First-principles data

Na1 O2 Sb1 (No. 61) by DFT (r2SCAN) => ρ 4.00 g/cm3, energy above the convex hull of competing phases 5 meV/atom, E_coh 3.95 eV per atom